Calculated properties

When an O vacancy with added 2 H near the interface of amorphous HfO2 on amorphous InGa3Zn2O8 (0.7 Å into the amorphous InGa3Zn2O8 from interface 1) is calculated with TASK (remark: one site in one model; shallow levels aren't counted; the passivant doesn't stay bonded at the defect; includes a wider rearrangement of the stack), the lowest-formation-energy charge state with the Fermi level at the valence band edge of amorphous InGa3Zn2O8 is 4 e and the stable defect charge for the Fermi level at the bottom of the conduction band of amorphous InGa3Zn2O8 is 2 e.